First-principles data

Within CCSD(T)//ωB97X-D3(BJ), gaseous EtPO3H2 (name: ethylphosphonic acid) (remark: not checked against measurements) is found to have an adiabatic ionisation energy of 10.19 eV.
Within B2GP-PLYP-D3(BJ)//ωB97X-D3(BJ), the gas-phase dissociative ionization e⁻ + MoCl3(OtBu) → MoCl3⁺ + OtBu + 2 e⁻ (remark: not checked against measurements) is found to have a thermodynamic energy threshold E_thr at 0 K of 12.58 eV.
Within PBEsol, one adsorbed Pt atom on an Ag(111) substrate (unreacted with the surface) (remark: the same calculation in r2SCAN+rVV10 missed its lab check; the program warned about an electronic state) is found to have an atomic binding energy to the surface, referenced to the atom in vacuum (positive if bound) of 4.24 eV.
A Mo atom (in Cl3MoO; bonded to O and 3 Cl, and to 2 Ru of the surface) of reacted MoOCl4 (split into Cl3MoO (on Al and Ru) and Cl (on Al and Ru)) on clean RuAl(110) (coverage 1.00 per nm²) was studied in r2SCAN ΔSCF on r2SCAN+rVV10 geometries (remark: its lab check passed, but had no case like this; its calibration, in a metal, may not carry over; other products may be lower; less sure for a transition metal in a compound), where its Mo 3d5/2 core-level binding energy (CLBE, Fermi-level reference, aligned to one measured peak) equals 229.25 eV.